First-principles data

r²SCAN predicts that Ga3Pt4TiCa2 [P-4m2] has a K0 of 121 GPa.